Calculated properties

| Formula | System | Method | Remark | b(⁹¹Zr) (axial hf coupling, A∥ = a + 2b) [MHz] |
|---|---|---|---|---|
| baddeleyite (zirconium oxide) | complex formed by substitutional N on the O site and interstitial F, charge -1, spin 1/2, on the O site with 3 Zr at a mean 2.09 Å, about C1 symmetry, nucleus: Zr with 6 O at 2.08 to 2.32 Å, 1 N at 2.12 Å and 1 F at 2.28 Å, 2.12 Å from the atom with the most spin | DD-PBE0 on HSE06 geometries | this charge is never the stable one; the isotropic part lacks core polarization | -2.86 |